When a Sn atom occupying a Ge lattice site (7-fold site) in orthorhombic Pt5NiGe3Si [No. 38] (1 out of 9) is calculated with LDA (remark: doubtful: it includes the strain energy of another functional's geometry), the substitution energy is 0.3 eV.
We ran PW91 on C54-titanium disilicide(001) (8.5-Å-thick slab) and found that its density of states within about 0.2 eV of the Fermi level is 0.738 states/eV per atom.
When Co substituting for Fe in InFeO3 [R32] (1 in 8) is calculated with vdW-DF, the net spin moment of the cell is 1 μB and the largest spin moment on one atom is 3.805 μB.
We ran HSE06 on monoclinic La2OS2 [No. 14] and found that its calculated band gap is 3.3 eV.
When orthorhombic Mg3Zn4S3Se4 [No. 44] is calculated with WC (remark: doubtful: it includes the strain energy of another functional's geometry), the formation energy is -1.0 eV/atom.
When a neutral Cu-on-Cd antisite defect in half-Heusler CdCuSb (24-atom simulation cell) is calculated with PBE, the mean outward shift of the defect site's first shell of neighbours is -0.106 Å and the largest shift of a host atom is 0.106 Å.
We ran rev-vdW-DF2 on trigonal W2S3Te [No. 156] and found that its lattice constant a is 3.256 Å and its lattice constant c is 12.82 Å.
We ran PBE0 on a neutral F vacancy in perovskite potassium trifluoromagnesate (40-atom simulation cell) and found that its calculated widest gap near the Fermi level is 6.421 eV, its calculated gap between filled and empty levels is 2.704 eV, its net spin moment of the cell is 1 μB and its largest spin moment on one atom is 0.020 μB.
We ran PBEsol on orthorhombic SnSiO4 [No. 20] and found that its elastic Debye temperature is 267.8 K.
We ran PBE on a neutral Si vacancy (next to 4 Si) in GeSi3 [P3m1] (72-atom cell, Si-rich) (remark: doubtful: it includes the strain energy of another functional's geometry) and found that its formation energy is 2.1 eV.
When CsTlIBr2 [P4/mmm] is calculated with PBE, the volume is 43 Å³/atom.
When a neutral native Zr interstitial in tetragonal HfZr3O8 [No. 121] (24-atom host supercell, chemical potentials taken from the elemental phases) is calculated with WC (remark: doubtful: it includes the strain energy of another functional's geometry), the formation energy is 2.0 eV.